{"compound": "PtBaNa2O4", "space_group": "I-4m2", "method": "MACE-MPA-0 (machine-learned potential)", "volume [Å³/atom]": 16.2}
{"compound": "MnCa2O3", "space_group": "Immm", "method": "rMS-RPBEl", "magnetization M [Bohr magnetons per atom]": 0.53}
{"compound": "Cu3AsO2Se2", "space_group": "C2", "method": "r²SCAN", "calculated density [g/cm³]": 5.894, "mean nearest-neighbour distance [Å]": 1.994, "lattice parameter a [Å]": 12.54, "lattice parameter b [Å]": 5.467, "c-axis length [Å]": 3.919, "lattice angle β of the conventional cell [degrees]": 107.2}
{"compound": "SnRhAgS4", "space_group": "Imma", "method": "PET-OMAD-S (machine-learned potential)", "K_0 [GPa]": 87}
{"compound": "Cd2BaF6", "space_group": "Immm", "method": "PET-MAD-S 1.6 (machine-learned potential)", "volume [Å³/atom]": 15.0}
{"compound": "BaPtSi3", "space_group": "I4mm", "method": "LAK", "DOS near E_F (about ±0.2 eV) [states/eV per atom]": 0.340}
{"compound": "CoFe2", "space_group": "P-3m1", "system": "+3% biaxial strain parallel to (0001)", "method": "PET-OMat-S (machine-learned potential)", "min. optical phonon freq. at Γ (imag. as negative) [cm^-1]": 174.4}
{"compound": "Ni4Mn", "space_group": "I4/m", "method": "PBEsol", "c13 [GPa]": 165.7, "c33 [GPa]": 277.5, "c44 [GPa]": 142.0, "largest on-site spin moment [Bohr magnetons]": 3.099, "VRH Poisson's ratio": 0.292, "polycrystalline longitudinal sound velocity [km s⁻¹]": 6.094, "observed": "Ni0.8Mn0.2 (alloy): ordered moment = 0.98 μB (for Mn, 96 K, in 20 kOe field, neutron diffuse scattering)"}
{"compound": "AlInMgSe4", "space_group": "I-4", "method": "PET-MAD-S 1.6 (machine-learned potential)", "c44 [GPa]": 28.12, "VRH Poisson's ratio": 0.273, "polycrystalline longitudinal sound velocity [km s⁻¹]": 3.722, "speed of sound (shear waves, polycrystal) [km s⁻¹]": 2.080, "Debye temperature derived from elastic moduli [K]": 228.7}
{"compound": "tin dioxide (SnO2)", "space_group": "Pbca", "system": "+0.5% biaxial strain parallel to (001)", "method": "SevenNet-l3i5 (machine-learned potential)", "min. optical phonon freq. at Γ (imag. as negative) [cm^-1]": 79.98}
{"compound": "RhIr3Mo4", "space_group": "I4/mmm", "method": "LDA", "remark": "doubtful: it includes the strain energy of another functional's geometry", "formation energy [eV atom⁻¹]": -0.28}
{"compound": "barium antimonate (BaSb2O6)", "space_group": "P4/mmm", "system": "+2% biaxial strain parallel to (001)", "method": "PET-OMAD-S (machine-learned potential)", "E_strain [meV per atom]": 10.33, "half-trace of the in-plane stress tensor (compression negative) [GPa]": 5.564}